Simulation summary

With RPBE//rev-vdW-DF2, we obtain for the reaction MoF* → Mo* + F* on Mo(110) precovered with 10.7 F per nm² (1.12 nm² cell) (remark: the layer has a lower arrangement that the search missed; the saddle has no imaginary mode on a rigid slab; the layer rearranges into a higher form than its reference, and a lower one may exist) an energy of the transition state less that on the clean surface, both relative to the gas of 0.75 eV.

Calculations on an unsupported (001) nanosheet comprising 6 cationic layers of t-HfO2 (P42/nmc) (indexed on a 3.6 × 3.6 × 5.2 Å cell, with 1 × (O replaced by 2 Cl) on each face per 25 Å² cell) with r²SCAN+rVV10 (remark: not checked against measurements; the film left that phase as it relaxed, and what it became depends on the search) yield a mean bond length in cation layer 1 (counted from the face with the higher vacuum level) of 2.163 Å, a mean bond length in cation layer 2 (counted from the face with the higher vacuum level) of 2.105 Å, a mean bond length in cation layer 3 (counted from the face with the higher vacuum level) of 2.108 Å, a mean bond length in cation layer 4 (counted from the face with the higher vacuum level) of 2.108 Å, a mean bond length in cation layer 5 (counted from the face with the higher vacuum level) of 2.123 Å and a mean bond length in cation layer 6 (counted from the face with the higher vacuum level) of 2.138 Å.

With PBEsol (partly with r²SCAN force constants) + T-matrix and Boltzmann transport, we obtain for scandium at the silicon position (ScSi) in 4H-SiC (4H polytype, quasi-cubic (k) Si site, charge -1, no free-carrier scattering, 1e20 defects/cm³, averaged over directions) (remark: the same calculation in r2SCAN missed its lab check on dopants that give free carriers; the defect's scattering is probably a little low; from a small supercell, whose images affect the defect strongly) a reduction of the lattice thermal conductivity at 300 K of 53 % and an added thermal resistivity at 300 K of 2.6 m K/kW.

With r²SCAN, we obtain for Cr-substituted m-phase Hf0.5Zr0.5O2 (P21/c) with a Cr cation fraction of 12.5% and a compensating O-vacancy fraction of 3.12% (stress-free, one quasi-random Hf14Zr14Cr4O62 cell) (remark: not checked against measurements) a mean optical permittivity of 4.80.

Calculations on a single N_Ru defect on a site 2.3 Å under the stepped (10-15) surface of Ru (N relaxes off the site) with rev-vdW-DF2 yield a height of N above the clean surface's top atoms of -0.29 Å, a displacement of N from the lattice site of 2.38 Å, a distance from N to the nearest Ru of 1.96 Å, a Bader charge of N of -0.92 e and a largest displacement of a host atom of 0.07 Å.

With RPBE//rev-vdW-DF2, we obtain for NH adlayer on the Si-terminated NiSi2 (111) facet (1.15 nm² cell) (remark: not checked against measurements) a mean formation energy per adsorbate (0.9 per nm², against NH3(g) and H2(g)) of 0.80 eV.

With PBE0-D3(BJ)//ωB97X-D3(BJ), we obtain for gaseous SiMe2(iBu) (name: isobutyldimethylsilicon) (remark: this method's mean absolute error is over its lab check's limit) an adiabatic electron affinity of 0.81 eV.

Calculations on the dissociative attachment process e + FeOF2 → F + FeOF⁻ in the gas phase with CCSD(T)//ωB97X-D3(BJ) (remark: not checked against measurements; some of this molecule's thresholds have a large triples correction) yield a thermochemical threshold energy at 0 K of 1.35 eV.

Calculations on wurtzite GaN with Mg on 25% of the cation sites and W on 8.33% of the cation sites (stress-free, one quasi-random Ga32Mg12W4N48 cell, single domain) with r²SCAN+rVV10 (remark: this method missed its lab check) yield a piezoelectric constant d33 of 5.3 pm/V, a piezoelectric constant d31 of -2.2 pm/V, a piezoelectric constant d15 of -3.5 pm/V and a piezoelectric constant d33,f of a clamped film (along c) of 3.76 pm/V.

Calculations on SiH(NMe2)3 adsorbed on Si(100)-(2×1), with one NH2 and one H on each dimer, and every NH2 on the same side of the row (coverage 0.85 per nm², intact) with r²SCAN+rVV10 (remark: not checked against measurements) yield an adsorption energy (negative if bound) of -0.65 eV.

With PBE0-D3(BJ), we obtain for gaseous P(NHMe)3 a shortest P-N distance (centre to ligand) of 1.691 Å, a longest P-N distance (centre to ligand) of 1.725 Å, an intrinsic atomic orbital charge on the central P of 0.94 e and a Bader charge on the central P of 2.10 e.

Calculations on the gas-phase dissociative electron attachment e⁻ + Mo(O)EtCl → Mo(O)Et⁻ + Cl with ωB97M-V//ωB97X-D3(BJ) (remark: not checked against measurements; a ground state's spin is unsure) yield a thermochemical threshold energy at 0 K of 3.67 eV.

Calculations on a titanium-on-aluminum antisite defect (TiAl) in TiAl2 in Cmmm (the 2b Al site, with the a axis shorter than b) with RPBE + dilute-defect thermodynamics (remark: not checked against measurements; it's magnetic in only some functionals) yield an effective formation energy at low temperature (stoichiometric crystal) of 1.05 eV.

With harmonic transition-state theory on r²SCAN+rVV10//rev-vdW-DF2, we obtain for the reaction CH3C(CH)O* + O* → CH3C(C)O* + OH* on Ni(111) (remark: the same calculation in rev-vdW-DF2 missed its lab check on barriers) a log10 of the forward rate constant in s⁻¹ (200 °C, per site at unit coverages) of 0.4, a log10 of the forward rate constant in s⁻¹ (300 °C, per site at unit coverages) of 2.6, a log10 of the forward rate constant in s⁻¹ (400 °C, per site at unit coverages) of 4.2 and a log10 of the backward rate constant in s⁻¹ (300 °C, per site at unit coverages) of 3.8.

With rev-vdW-DF2, we obtain for a pseudomorphic Cu film on Ni(100) (remark: the same calculation in r2SCAN+rVV10 missed its lab check on wetting; the program warned about an electronic state) an energy per atom to add monolayer 2 from the unstrained bulk metal of 0.01 eV and an energy per atom to add monolayer 3 from the unstrained bulk metal of 0.00 eV.

Calculations on arsenic at the tantalum position (AsTa) in B-Ta2O5 in C2/c with HSE yield a lowest stable charge of -2 e.

Calculations on an In atom (neighbours O at 2.05, 2.10, 2.12, 2.18 and 2.27 Å; nearest metal Ga at 3.00 Å; 4.24 Å from the defect) at an O vacancy (charge +1; the missing O was bonded to 3 Ga; nearest metals Ga at 1.8 Å, Ga at 2.2 Å, Ga at 2.4 Å, Ga at 3.4 Å and Ga at 3.5 Å) in non-crystalline In-Ga oxide of metal composition In:Ga = 1:5 with HSE06 on r²SCAN geometries (remark: a learned potential made the glass; this form is never the stable one in HSE06) yield a net s spin on the atom (in its PAW sphere) of -0.001 electrons, a net p spin on the atom (in its PAW sphere) of 0.000 electrons and a net d spin on the atom (in its PAW sphere) of 0.000 electrons.

With LDA, we obtain for rutile TiO2 with 3 substitutional Ga_Ti and 1 interstitial Ga in 16 formula units (lowest arrangement found, stress-free, space group P1, the ideal rutile cell's axes a ≤ b, single domain at 0 K and fixed strain) (remark: the same calculation in r2SCAN+rVV10 missed its lab check; the rutile cell can't hold a distortion that may lower it; undoped rutile TiO2 comes out much too soft) a lowest principal static permittivity of 36.4, a middle principal static permittivity of 46.3 and a highest principal static permittivity of 52.4.

With scalar-relativistic ωB97M-V, we obtain for the Mg + P system (two neutral atoms in free space) (lowest electronic state found, head-on collision, by centre-of-mass energy) (remark: not checked against measurements) a distance of closest approach (at 1000 eV) of 0.377 Å and a distance of closest approach (at 3000 eV) of 0.231 Å.

With PBEsol + transition-state theory with r²SCAN vibrations, we obtain for a silicon-site vacancy (VSi) in CaSi in Cmcm (remark: the same calculation in r2SCAN missed its lab check on diffusion in compounds; a lower path may exist) a log10 of the defect's own diffusion coefficient in cm²/s at 300 °C (along b) of -29.5.

Calculations on Pt3Ga in P4/mbm (r2SCAN structure) with r²SCAN+SOC + Boltzmann transport with a constant mean free path (remark: the same calculation in r2SCAN missed its lab check; the mean Hall coefficient's sign depends on the scattering that is assumed) yield an ordinary weak-field Hall coefficient at 295 K (negative if electron-like) (field along a) of -1.25 ×10⁻¹⁰ m³/C, an ordinary weak-field Hall coefficient at 295 K (negative if electron-like) (field along c) of 1.91 ×10⁻¹⁰ m³/C and an ordinary weak-field Hall coefficient at 295 K (negative if electron-like) (averaged over directions) of -0.195 ×10⁻¹⁰ m³/C.

Calculations on the bond-cleaving attack of water, assisted by ethylenediamine (en), on the Si–N bond of the Si3N4 cluster model Si(NHSiH3)3-NH2 in the aqueous phase (3 further explicit waters, etchant at 1 mol/L, associative path) with PBE0-D3(BJ)/SMD//B3LYP-D4 (remark: this method missed its lab check) yield a Gibbs energy of the reactant complex relative to the separated reactants (25 °C) of 15.0 kJ/mol, a Gibbs energy of the first transition state relative to the separated reactants (Si-O forms and H transfer, 25 °C) of 57.8 kJ/mol, a Gibbs energy of the first intermediate relative to the separated reactants (adduct, 25 °C) of 50.7 kJ/mol, a Gibbs energy of the second transition state relative to the separated reactants (H transfer, 25 °C) of 52.6 kJ/mol, a Gibbs energy of the second intermediate relative to the separated reactants (adduct, 25 °C) of 17.1 kJ/mol and a Gibbs energy of the product complex relative to the separated reactants (25 °C) of -45.4 kJ/mol.

Calculations on CaTiO3 (perovskite, 8 f.u. cell, 6 Sn in place of Ti) (one quasi-random cell, stress-free, space group P21, pseudocubic axes a ≤ b ≤ c) with LDA (remark: not checked against measurements; includes local shifts around the defects) yield a mean polar displacement of Ti along a of 0.079 Å, a mean polar displacement of Ti along b of 0.000 Å, a mean polar displacement of Ti along c of 0.000 Å and an ionic polarization from formal charges of 3.8 μC/cm².

With optB88-vdW//rev-vdW-DF2, we obtain for the HCl* + O* → OH* + Cl* step on the Si-terminated (112) facet of tetragonal WSi2 (remark: not checked against measurements; the surface itself rearranges) a reaction energy (each species adsorbed separately) of -1.69 eV.